Simulation summary

Formula & Symmetry & Case & Method & Remark & Result \\
\hline
Co1 Ge1 Pt1 & P3m1, No. 156 & - & LDA & - & theoretical band-gap energy 0.00 eV \\
Sc4SeS3 & Cmmm & P substituting for S (site 1 of 2), 1 in 12 & HSE06 & - & substitutional energy 0.25 eV \\
LuPtSn & P-62m & (10-10) surface, 6.4 Å film & r²SCAN+SOC & - & work function Φ 3.61 eV \\
Cu1 La1 Ni1 Si2 & I$\bar{4}$m2, No. 119 & - & HISS & - & density of states within about 0.2 eV of the Fermi energy 0.305 states/eV per atom \\
Au1 La5 Sn2 & Pbam, No. 55 & (010) surface, 12.8 Å film & r²SCAN+SOC & - & density of states within about 0.2 eV of the Fermi energy 0.711 states/eV per atom \\
HfZr2Ag & P4/mmm & - & PBEsol & - & bulk modulus K 112 GPa \\
Cr4GeC2P & P-6m2 & S substituting for P, 1 in 4 & PBEsol & doubtful & density of states within about 0.4 eV of the Fermi energy 0.943 states/eV per atom; electron spin polarization in an energy window around E$_{F}$ 12.65 %; total magnetic moment per cell 6.162 μ_B; maximum spin magnetic moment on a single atom 0.605 μ_B \\
Ge2 Ir1 La1 Mg1 & I$\bar{4}$m2, No. 119 & (100) surface, 8.3 Å film & r²SCAN+SOC & - & density of states within about 0.2 eV of the Fermi energy 0.570 states/eV per atom \\
In3AlN4 & Pc & O substituting for N (site 4 of 4), 1 in 16 & PBEsol & - & theoretical max. energy gap near E$_{F}$ 0.399 eV; theoretical gap between the highest occupied and lowest unoccupied levels 0.000 eV \\
Ga4C3 & C2/m & - & LAK & - & median of the optical transition energies 5.530 eV \\
As2 Bi4 S3 & P$\bar{3}$m1, No. 164 & substitutional Te on the S site (TeS) (3-fold site), 1 in 12 & PET-OMat-S+D3(BJ) (machine-learned potential) & - & substitutional energy 0.29 eV \\
Co3 Cu3 Ni5 & Cm, No. 8 & - & PBEsol & - & enthalpy of formation 0.07 eV/atom \\
At2 Cl2 Cs2 Sn1 & I4/mmm, No. 139 & (100) surface, 11.1 Å film & r2SCAN & - & E$_{vac}$ − E$_{VBM}$ 5.04 eV \\
Hg3STe2 & Imm2 & (010) surface, 6.7 Å film & LDA & - & theoretical smallest valence-to-conduction band gap at the same k-point 0.691 eV \\
Ag14 Ge1 Sn1 & Amm2, No. 38 & - & r2SCAN & - & cell parameter a 9.476 Å; lattice constant b 5.964 Å; c lattice constant 10.07 Å \\
Mo3 S9 Se1 W2 & Cm, No. 8 & ultrathin sheet, 1 layer & TASK & - & theoretical smallest valence-to-conduction band gap at the same k-point 1.915 eV \\
Cu2 P1 & Fm$\bar{3}$m, No. 225 & (111) surface, 6.2 Å film & PBEsol & - & theoretical band-gap energy 0.00 eV \\
As1 Cr1 Te1 & Pca2$_{1}$, No. 29 & (100) surface, 6.3 Å film & PBEsol & - & surface energy per unit area 0.75 J m-2 \\
La1 Pt1 & - & (110) slab, about 13 Å thick, with Sm for the outermost La & PBEsol & - & theoretical band-gap energy 0.00 eV \\
Li7 O6 Ta1 & R3, No. 146 & substitutional Al on the Li site (AlLi) (site 1 of 3), 1 in 14 & HSE06 & doubtful: it includes the strain energy of another functional's geometry & substitutional energy 3.50 eV \\
vacancy-ordered double perovskite K$_{2}$RuBr$_{6}$ & - & neutral Ru-on-Br antisite defect (RuBr), 36-atom cell & PBEsol & - & density of states within about 0.4 eV of the Fermi energy 0.500 states/eV per atom; maximum spin magnetic moment on a single atom 1.035 μ_B \\
Al4 As4 In3 Sb3 & Cm, No. 8 & neutral In-on-Sb antisite defect (InSb) (site 1 of 3), 42-atom cell & MS0 & doubtful: the moment doesn't fit the electron count, so bands are partly filled on this k-mesh & total magnetic moment per cell 1.113 μ_B; maximum spin magnetic moment on a single atom 0.158 μ_B \\
C3 Hf1 N2 Y4 & Cm, No. 8 & - & r2SCAN & - & enthalpy of formation -1.03 eV/atom \\
Ca2 Pd3 Pt1 Si4 & P$\bar{4}$m2, No. 115 & neutral Pt-on-Si antisite defect (PtSi) (site 1 of 3), 40-atom cell & SCAN+rVV10 & - & density of states within about 0.4 eV of the Fermi energy 0.444 states/eV per atom \\
MgYSn2 & P4/mmm & neutral Mg-on-Sn antisite, 32-atom cell & HISS & - & density of states within about 0.4 eV of the Fermi energy 0.391 states/eV per atom \\
Mg3CdZn4S8 & P3m1 & Ag substituting for Mg (site 1 of 3), 1 in 9 & PET-OMat-S (machine-learned potential) & - & substitutional energy 3.22 eV \\
Cs5CuSb2 & R-3m & - & SevenNet-0 (machine-learned potential) & - & bulk modulus K 16 GPa \\
Pt3 Sr2 Zn6 & P$\bar{6}$2m, No. 189 & (10$\bar{1}$0) surface, 13.3 Å film & PBEsol & - & work function Φ 3.38 eV \\
SrGeN2 & I-42d & - & PET-OMat-S (machine-learned potential) & - & elastic tensor component C$_{44}$ 64.89 GPa; Voigt-Reuss-Hill Poisson ratio ν$_{VRH}$ 0.295; v$_{L}$ (polycrystal) 5.626 km/s; transverse sound velocity v$_{t}$ of the polycrystalline aggregate 3.033 km/s; Debye temperature from elastic constants 410.7 K \\
C3 Nb4 Ta1 V1 & P1, No. 1 & neutral C vacancy (Vac$_{\mathrm{C}}$) (next to 4 Nb and 2 Ta), 36-atom cell, from the pure elements & MACE-MPA-0 (machine-learned potential) & - & E$_{form}$ 2.37 eV \\
La2 Sb1 & P4/nmm, No. 129 & - & HSE12 & - & density of states within about 0.4 eV of the Fermi energy 0.719 states/eV per atom \\
Cl6 Ga1 In1 & - & ultrathin sheet & r2SCAN & - & E$_{vac}$ − E$_{CBM}$ 3.75 eV \\